DFT results

Within GFN1-xTB (tight binding), B4N3As (space group Pmm2, No. 25) (remark: doubtful: it relaxed to a cell whose proportions differ from the given one's by over 8%) is found to have a V/N of 10.2 Å^3/atom.
Within PBEsol, Al (space group Fm-3m, No. 225) is found to have a bulk modulus of 83 GPa. As measured, Al (Fm-3m) has a bulk modulus of 72.2 GPa (fcc, 298 K).
Within rev-vdW-DF2, Sc3InAl2N6 (space group C2) (-3% uniaxial strain along [001]) is found to have a harmonic mean of the directional hole effective masses of 0.517 m_e.
SF4 (space group P2_12_12_1, No. 19) was studied in PBE+D3(BJ), where its theoretical density equals 2.279 g/cm^3, its average distance from each atom to its closest neighbor equals 1.632 Å, its lattice parameter a equals 4.917 Å, its unit-cell edge length b equals 5.454 Å, its unit cell dimension c equals 11.74 Å and its mean distance d_avg of the 5 nearest atoms from the S site equals 1.885 Å.